## dissociation of adsorbed CH3N(CH2)NH into adsorbed CH3N(CH)NH and H on Pt(111)
RPBE//rev-vdW-DF2 results
remark: not checked against measurements
reaction energy (each species adsorbed separately): -0.27 eV

## hydroxyl-covered monoclinic HfO2(-111) with OH densities of 2.3 nm⁻² (terminal) and 2.3 nm⁻² (bridging), N atom (bonded to 2 H and C, and to Hf of the surface; donating an H bond to O) of intact adsorbed MeNH2, at a coverage of 0.76/nm²
HSE06 ΔSCF on r2SCAN+rVV10 geometries results
remark: its lab check passed, but had no case like this
core-level N 1s binding energy (from the vacuum level of the adsorbate-free surface, calibrated to one measured line): 404.76 eV